Calculated properties

| compound | case | theory | remark | interstitial C migration energy along [010] [eV] | interstitial C migration energy along [$\bar{1}$00] [eV] |
|---|---|---|---|---|---|
| C diffusion along the coincidence interface of Mo(001) with TiN(001) | commensurate 8:9 interface supercell, rotated 45°, TiN strained -0.7%/-0.7% | DFT (PBEsol) | the same calculation in r2SCAN missed its lab check; an idealized interface | 2.20 | 2.20 |